Simulation summary

[optB86b-vdW] AbA BaB AbA BaB AbA-stacked 5-layer WSe2, atomic planes listed from the bottom, A/B/C for anions and a/b/c for cations (remark: not checked against measurements): in-plane lattice parameter a constrained to the monolayer value = 3.297 Å, interlayer binding energy Eb per interface = 25.43 meV/Å^2, out-of-plane potential difference (top minus bottom, in vacuum) = 0.0 mV, out-of-plane polarization P_2D (positive upward) = 0.000 pC/m
[a mean-field microkinetic model on rev-vdW-DF2 (worse than guessing on published processes)] thermal ALD of Ru on Ru(0001) from RuOF4, then N2H4, doses: 10 Pa for 2 s then 100 Pa for 10 s, with 5 s purges (remark: this model missed its lab check; no growth of Ru; that may be false, as this functional puts deposition too far uphill): net Ru loading per cycle at T = 200 °C = 0.00 atoms/nm², net Ru loading per cycle at T = 300 °C = 0.043 atoms/nm²
[r²SCAN with HSE06 band edges] wurtzite ZnO (P63mc), interstitial C, in the growth that favours it most, with chemical potentials relative to the elements of 0 eV for C (remark: a lower state may be missing; not checked against measurements): formation energy E_f of the defect with charge +2 for a Fermi level at the top of the valence band = 0.86 eV, formation energy E_f of the defect with charge +1 for a Fermi level at the top of the valence band = 2.33 eV, midgap formation energy = 3.40 eV
[HISS] V_O+2H complex in a-InZnO (In:Zn = 5:1) (remark: a learned potential made the glass; not checked against measurements): site-to-site variation (standard deviation) of the reaction energy per H, vacancy (q = +2) filled from H2 gas to give the filled vacancy (q = 0), Fermi level at CBM = 0.24 eV, site-to-site variation (standard deviation) of the reaction energy per H, vacancy (q = 0) filled from H2 gas to give the filled vacancy (q = 0), Fermi level at CBM = 0.62 eV